perturbation theory (r2SCAN) run on alpha-Si3N4, temperature: 300, bands: hse06, carriers: electrons, doping: 19 finished: electronic permittivity, as AMSET was given it = 4.0
r2SCAN meta-GGA run on Li2ThN2 (P-3m1), temperature: 300, carriers: holes, doping: 19 finished: electronic permittivity, as AMSET was given it = 6.2, static permittivity, as AMSET was given it = 23.7, polar phonon's effective energy = 71 meV, longitudinal modulus, as AMSET was given it = 206 GPa
perturbation theory (r2SCAN) run on CaAl2Si2-type BaMg2As2 (P-3m1), temperature: 300, bands: hse06, carriers: electrons, doping: 19 finished: electronic permittivity, as AMSET was given it = 7.8
perturbation theory (r2SCAN) run on YBiBr6 (R3), temperature: 300, bands: hse06, carriers: holes, doping: 19 finished: electronic permittivity, as AMSET was given it = 3.9
perturbation theory (r2SCAN) run on GaPN2 (Pc), temperature: 300, bands: hse06, carriers: holes, doping: 19 finished: electronic permittivity, as AMSET was given it = 5.3
perturbation theory (r2SCAN) run on K2PbO2 (P-1) finished: electronic permittivity, as AMSET was given it = 3.5